Computed values

formula & system & theory & remark & result \\
\hline
m-ZrO$_{2}$(-111) surface, modified from bare by replacing O with 2 F (10.5 nm⁻²) & recoil ejection of ZrF from the surface, kick along the outward normal to the group ZrF as a whole with ligands that it shared with its neighbours, which has 3 Zr-O, 4 Zr-F and 1 F-Zr bonds to the surface and whose Zr lies 4.33 Å below the highest atom, 1.33 nm² cell at 0 K, one trajectory after a recoil of 19.78 eV, the departing fragment being the kicked atoms with any ligands that hung on them, less any that have broken away & r2SCAN molecular dynamics & may be off, as the trajectory didn't conserve energy well & M$_{frag}$ (atomic spheres) at 84.69 fs 0.00 μ_B; M$_{frag}$ (atomic spheres) at 101.42 fs 0.00 μ_B; M$_{frag}$ (atomic spheres) at 123.56 fs 0.00 μ_B; M$_{frag}$ (atomic spheres) at 160.08 fs 0.00 μ_B; M$_{frag}$ (atomic spheres) at 193.18 fs 0.00 μ_B; M$_{frag}$ (atomic spheres) at 231.7 fs 0.00 μ_B \\
bare hexagonal La2O3(0001) & ordered monolayer of the thiol C18H38S (R-SH → RS* + H*, R = octadecyl, H* on a surface anion) & r2SCAN+rVV10 on rev-vdW-DF2 geometries & this kind of calculation missed its lab check; at one density or more, includes a rearrangement of the surface & most favourable monolayer density in terms of energy per molecule (of 2.99, 3.74 and 4.99) 3.74 molecules/nm² \\
HF-adsorbed α-quartz SiO$_{2}$(0001) (2.8 molecules/nm², initially bare with Si–O–Si termination) & removal of one surface atom as SiF4(g), 1.44 nm² cell & HSE06//r2SCAN+rVV10 & not checked against measurements; a rebuilt layer, which a real surface needn't reach; an upper bound & ΔE$_{rem}$ (minimum over sites found, any ligands supplied by the surface) 6.22 eV \\
an O vacancy near the interface of amorphous La2O3 on amorphous SiO2 & 4.6 Å into the amorphous SiO2 from interface 2, at a site bonded to 2 Si & r2SCAN & one site in one model; one charge is only metastable; the defect moves or rebonds away from this site; includes a wider rearrangement of the stack; not converged with the cell's size; an unsure charge correction; the same calculation in HSE06 missed its lab check & thermodynamic transition level ε(+2/+1) relative to the valence band maximum of amorphous La$_{2}$O$_{3}$ 6.14 eV \\